DFT results

With r2SCAN+rVV10 shifted to the HSE06 gap, we obtain for Ba3InSe4Cl (space group I4/mcm) a direct absorption edge (α = 1 μm⁻¹) of 3.71 eV, a calculated optical absorption onset relative to Eg of 0.41 eV, a direct absorption edge (α = 10 μm⁻¹) of 3.92 eV, an α_direct at λ = 589 nm of 0.00 per μm and a photovoltaic efficiency limit of a 0.5 μm film from direct optical transitions of 0.5 %.
Calculations on Rb4Au2BrCl (space group P2/m) with r2SCAN+rVV10 shifted to the HSE06 gap yield a direct absorption edge (α = 1 μm⁻¹) of 3.50 eV, a calculated optical absorption onset relative to Eg of 0.24 eV, a direct absorption edge (α = 10 μm⁻¹) of 3.62 eV, an α_direct at λ = 589 nm of 0.00 per μm and a photovoltaic efficiency limit of a 0.5 μm film from direct optical transitions of 1.2 %.
Calculations on Dy2OS2 (space group P2_1/c) with r2SCAN shifted to the HSE06 gap (remark: 4f levels left out) yield a direct absorption edge (α = 1 μm⁻¹) of 3.67 eV, a calculated optical absorption onset relative to Eg of 0.13 eV, a direct absorption edge (α = 10 μm⁻¹) of 4.10 eV, an α_direct at λ = 589 nm of 0.00 per μm and a photovoltaic efficiency limit of a 0.5 μm film from direct optical transitions of 0.6 %.
With r2SCAN+rVV10 shifted to the HSE06 gap, we obtain for C14H11Br2N3O2 (space group P-1) a direct absorption edge (α = 1 μm⁻¹) of 3.53 eV, a calculated optical absorption onset relative to Eg of 0.02 eV, a direct absorption edge (α = 10 μm⁻¹) of 3.53 eV, an α_direct at λ = 589 nm of 0.00 per μm and a photovoltaic efficiency limit of a 0.5 μm film from direct optical transitions of 1.1 %.